Calculated properties

r²SCAN run on Fe8Co3ZnO16 (P-4m2, no. 115) finished: bulk elastic modulus = 179 GPa